Calculated properties

Crystal, Case, Functional, Remark, Band position (harmonic approximation) [cm⁻¹]
"hydroxylated α-cristobalite SiO₂(101) (single silanols, 4.9 OH/nm²)", "band of the Hf-Cl stretch of Cl bonded to Hf (the higher in wavenumber of 2 such; one mode per cell) at the reacting site after the step Ta-O-H* + HfCl4 → Ta-O-HfCl3* + HCl (earlier: TaCl5 binds at O-H and loses Cl as HCl, then H2O replaces the grafted group's Cl with OH, releasing HCl (four times)), computational cell 1.6 nm² in area", DFT (PBEsol), "such values missed their lab check in r2SCAN+rVV10; the product may have lower forms; less sure, as it couples to atoms that were held", 383